Computed values

r2SCAN-D4//ωB97X-D3(BJ) run on gas-phase bond fission of WOBr3 yielding WOBr2 + Br (remark: not checked against measurements; a ground state's spin is unsure) finished: 0 K bond dissociation energy = 3.35 eV